Calculated properties

Calculations on M'-YTaO4 [P2/c] with DD-r²SCANH with spin-orbit coupling yield a lowest direct band-to-band transition energy minus band gap in DD-r2SCANH of 0.42 eV.